| compound | system | method | remark | result |
|---|---|---|---|---|
| reaction Mo(N(CH3)2)4* + O* → Mo(CH3NCH2)(N(CH3)2)3* + OH* on Mo(110) precovered with 4.6 O per nm² | cell cross-section 1.75 nm^2 | harmonic transition-state theory on RPBE//rev-vdW-DF2 | may be too fast, as any rise to the separated fragments isn't counted | log10 of the forward rate constant in s⁻¹ at 200 °C, per site at unit coverages -1.2; log10 of the forward rate constant in s⁻¹ at 300 °C, per site at unit coverages 1.2; log10 of the forward rate constant in s⁻¹ at 400 °C, per site at unit coverages 2.9 |
| reaction Ir(acac)3* → Ir(acac)2* + acac* on Ir(111) precovered with 3.7 NH per nm² | 1.61 nm² cell, acac: acetylacetonate | harmonic transition-state theory on rev-vdW-DF2 | this method missed its lab check on clean surfaces' barriers; the search may have missed a lower arrangement of the layer; may be too fast, as any rise to the separated fragments isn't counted | 200 °C forward rate constant, log10(k/s⁻¹) -5.2; 300 °C forward rate constant, log10(k/s⁻¹) -2.6; 400 °C forward rate constant, log10(k/s⁻¹) -0.7; log10 of the unblocked reaction probability per gas-surface encounter at 300 °C (no blocking by the layer) -11.9 |
| the reaction CH3CH(CH3)CH(CH3)CH3* → CH3CH(CH3)C(CH3)CH3* + H* on Ru(10-11) | - | harmonic transition-state theory on rev-vdW-DF2 | this method missed its lab check on barriers | 200 °C forward rate constant, log10(k/s⁻¹) 5.2; 300 °C forward rate constant, log10(k/s⁻¹) 6.4; 400 °C forward rate constant, log10(k/s⁻¹) 7.3; log10 of the reverse rate constant in s⁻¹ at 300 °C, per site at unit coverages 5.3; log10 of the reaction probability per gas-surface collision at 300 °C -2.9 |
| CH₂C(O)CHCO(ads) → CH₂C(CH)O(ads) + CO(ads) on Rh(111) | - | harmonic transition-state theory on r2SCAN+rVV10//rev-vdW-DF2 | the same calculation in rev-vdW-DF2 missed its lab check on barriers; the slab's lower magnetic state isn't used | 200 °C forward rate constant, log10(k/s⁻¹) 4.4; 300 °C forward rate constant, log10(k/s⁻¹) 6.1; 400 °C forward rate constant, log10(k/s⁻¹) 7.3; log10 of the reverse rate constant in s⁻¹ at 300 °C, per site at unit coverages 2.1 |
| CHOH(ads) → HCO(ads) + H(ads) on hexagonal MoSi₂(10-11) (Si termination) | - | harmonic transition-state theory on optB88-vdW//rev-vdW-DF2 | the same calculation in rev-vdW-DF2 missed its lab check on barriers | 200 °C forward rate constant, log10(k/s⁻¹) 6.3; 300 °C forward rate constant, log10(k/s⁻¹) 7.4; 400 °C forward rate constant, log10(k/s⁻¹) 8.1; log10 of the reverse rate constant in s⁻¹ at 300 °C, per site at unit coverages -0.9 |
| reaction Ti(C6H6)2* → Ti(cyclo[CCHCHCHCHCH])(C6H6)* + H* on Si-terminated C49-TiSi2(021) (axes a < c < b) | - | harmonic transition-state theory on rev-vdW-DF2 | this method missed its lab check on barriers | 200 °C forward rate constant, log10(k/s⁻¹) 8.1; 300 °C forward rate constant, log10(k/s⁻¹) 8.7; 400 °C forward rate constant, log10(k/s⁻¹) 9.2; log10 of the reverse rate constant in s⁻¹ at 300 °C, per site at unit coverages -3.7; log10 of the reaction probability per gas-surface collision at 300 °C -1.1 |